Formula	Space group	Theory	Result
chrysoberyl-type beryllium chromite	-	r2SCAN+U	computed E_g 3.04 eV
In3S6Sc	R3	HSE06	magnetization M 0.00 μB per atom